First-principles data

r2SCAN on r2SCAN+rVV10 geometries gives an O atom (in C4H8O; bonded to C, and to Si of the surface) of reacted butanal (turned into C4H9O2 (with OH from the slab, on Si)) on OH-terminated α-cristobalite SiO2(101) bearing 4.9 single Si–OH groups per square nanometer (coverage 0.61 per nm²) (remark: other products may be lower) a Bader charge of O (ground state) of -1.42 e, a Bader charge of O (with the core hole, counting its charge) of -0.80 e and an adsorbate's gain of Bader electrons with the core hole (which overstates the charge transfer) of 0.26.

r2SCAN on r2SCAN+rVV10 geometries gives a surface O atom (bonded to 2 Hf, and to B of the adsorbate; 0.6 Å below the adsorbate-free surface's top heavy atom) beside intact adsorbed BCl3 on monoclinic HfO2(-111) hydroxylated to 2.3 bridged and 2.3 terminal OH groups/nm² (coverage 0.76 per nm²) (remark: a bond of the surface opens) a Bader charge of O (ground state) of -1.50 e and a Bader charge of O (with the core hole, counting its charge) of -0.89 e.

DFT-r2SCAN predicts that a P_Al center in α-Al2O3 (charge -4) has a Bader charge of O (one atom 2.7 Å from the defect's centre) of -1.65 e, a Bader charge of O (mean over 2 atoms 2.8 Å from the defect's centre) of -1.69 e, a Bader charge of O (one atom 2.9 Å from the defect's centre) of -1.65 e, a Bader charge of Al (one atom 2.9 Å from the defect's centre) of 2.50 e, a Bader charge of Al (one atom 3.0 Å from the defect's centre) of 2.51 e and a Bader charge of O (mean over 2 atoms 3.0 Å from the defect's centre) of -1.67 e.

DFT-r2SCAN predicts that a Sn_Ga center in GaInO4Zn (P2/m, No. 10) (Ga and Zn ordered in rows, charge +1) has a Bader charge of O (mean over 4 atoms 2.0 Å from the defect's centre) of -1.29 e, a Bader charge of O (one atom 2.1 Å from the defect's centre) of -1.30 e, a Bader charge of Ga (one atom 3.2 Å from the defect's centre) of 1.92 e, a Bader charge of Zn (mean over 2 atoms 3.2 Å from the defect's centre) of 1.33 e, a Bader charge of Ga (mean over 2 atoms 3.4 Å from the defect's centre) of 1.93 e and a Bader charge of Zn (mean over 4 atoms 3.4 Å from the defect's centre) of 1.33 e.